Computed values

gaseous W(OMe)4, name: tetramethoxotungsten | binary-encounter-Bethe (BEB) theory on Hartree-Fock orbitals with an ωB97M-V threshold (remark: not checked against measurements; its ionization threshold is unsure; Hartree-Fock's electronic state may differ from DFT's) | electron-impact ionization rate coefficient (Maxwellian electrons, kT = 2 eV) 1e-15 m³/s | electron-impact ionization rate coefficient (Maxwellian electrons, kT = 3 eV) 5.4e-15 m³/s | electron-impact ionization rate coefficient (Maxwellian electrons, kT = 5 eV) 2.9e-14 m³/s | electron-impact ionization rate coefficient (Maxwellian electrons, kT = 10 eV) 1.4e-13 m³/s
gaseous MoO2HCl, name: chlorohydridodioxomolybdenum | binary-encounter-Bethe (BEB) theory on Hartree-Fock orbitals with an ωB97M-V threshold (remark: not checked against measurements; Hartree-Fock's electronic state may differ from DFT's) | electron-impact ionization rate coefficient (Maxwellian electrons, kT = 2 eV) 8.8e-17 m³/s | electron-impact ionization rate coefficient (Maxwellian electrons, kT = 3 eV) 1e-15 m³/s | electron-impact ionization rate coefficient (Maxwellian electrons, kT = 5 eV) 8.8e-15 m³/s | electron-impact ionization rate coefficient (Maxwellian electrons, kT = 10 eV) 5.5e-14 m³/s